First-principles data

a CuInP2S6-type monolayer of CuInP2Se6 (at +4% biaxial strain, in a form with the mobile ion in the middle plane, moved towards the other metal, on the polar form's lattice) was studied in r²SCAN+rVV10 (remark: not checked against measurements), where its total energy referenced to the polar configuration equals 120.59 meV per 10-atom cell.